Task: estimate the r2SCAN result for Mg3PdPt4(201) surface (Pbam).
Answer: electron work function 4.51 eV

Task: estimate the PBE result for TlNi2S2(103) surface (I4/mmm) (no spin).
Answer: electron work function 4.40 eV

Q: What does r2SCAN give for the (100) surface of Ba2IrGa (Pnma)?
A: The electron work function is 1.82 eV.

Task: estimate the r2SCAN+rVV10 result for Na2Ti2As2H(001) surface (I4/mmm).
Answer: electron work function 2.03 eV

Q: What does r2SCAN give for the (211) surface of L10 PdZn (P4/mmm)?
A: The electron work function is 4.45 eV.

Task: estimate the r2SCAN result for the (001) surface of BaPrNi2 (Pmmn) (no spin).
Answer: electron work function 2.04 eV

Task: estimate the PBE result for ThNi(101) surface (Pnma) (no spin).
Answer: electron work function 2.96 eV

Task: estimate the PBE result for the (001) surface of Ba3Mg4Si4 (I4/mmm).
Answer: electron work function 1.72 eV

Task: estimate the r2SCAN result for BaRu2B2(001) surface (I4/mmm).
Answer: electron work function 1.56 eV

Q: What does r2SCAN give for the (112) surface of SrPd2As2 (I4/mmm)?
A: The electron work function is 3.89 eV.

Task: estimate the PBE result for antifluorite Rh2P(111) surface.
Answer: electron work function 4.67 eV

Q: What does r2SCAN give for La2MgNi2(201) surface (P4/mbm) (no spin)?
A: The electron work function is 2.96 eV.

Task: estimate the r2SCAN result for the (11-20) surface of Li2Pd (P6/mmm).
Answer: electron work function 3.39 eV

Task: estimate the r2SCAN+rVV10 result for RbCu2Si(001) surface (Cmmm).
Answer: electron work function 1.79 eV

Task: estimate the r2SCAN result for PtCu(210) surface (Pm-3m).
Answer: electron work function 5.01 eV

Q: What does r2SCAN+rVV10 give for the (0001) surface of WC-type MoN (P-6m2)?
A: The electron work function is 5.87 eV.
Measurements on MoN (phase not stated) find a work function of 5.33 eV (capacitor top electrode material).